Q: What does r2SCAN ΔSCF on r2SCAN+rVV10 geometries give for a surface O atom (bonded to H and Si, and to Nb of the adsorbate; donating an H bond to O; level with the adsorbate-free surface's top heavy atom) beside intact adsorbed NbF5 on (101)-oriented α-cristobalite SiO2 with a single-silanol surface concentration of 4.9 × 10¹⁴ cm⁻² (adsorption density 0.61 nm⁻²) (remark: its lab check passed, but had no case like this)?
A: The EB(O 1s) (adsorbate-free surface E_vac = 0, calibrated to one experimental line) is 539.63 eV, the O 1s CLS relative to the substrate component is 1.66 eV, the O 1s initial-state shift vs. the substrate line is 1.43 eV and the relaxation contribution to the O 1s chemical shift with respect to the substrate peak is 0.23 eV.